[DFT (LDA)] SrZrO3 (perovskite, 8 f.u. cell, 1 Nb in place of Zr, 1 N in place of O), stress-free P1 cell, most stable ordering found, pseudocubic frame with a ≤ b ≤ c (remark: the same calculation in r2SCAN+rVV10 missed its lab check; the cell is polar, so this may be a frozen ferroelectric's response): soft-mode frequency along a = 118 cm-1, soft-mode frequency along b = 200 cm-1, soft-mode frequency along c = 213 cm-1, soft-mode share of the ionic permittivity along a = 0.13, soft-mode share of the ionic permittivity along b = 0.12, soft-mode share of the ionic permittivity along c = 0.12